* α-cristobalite SiO2(101) slab with single (Q3) silanols at a coverage of 4.9 nm⁻², C atom (in C7H12HfNO2; bonded to H, 2 C and Hf; one of 5 alike) of the adsorbed product of the step O-Hf(C5H5)(NMe2)2* + H2O2 → O-Hf(C5H5)(NMe2)(OOH)* + HNMe2 (earlier: HfCp(NMe2)3 binds at O-H and loses NMe2 as HNMe2), surface coverage 0.61 nm⁻²: PBEsol ΔSCF on r2SCAN+rVV10 geometries (remark: its lab check passed, but had no case like this; the product may have lower forms) core-level C 1s binding energy (from the vacuum level of the adsorbate-free surface, calibrated to one measured line) 290.01 eV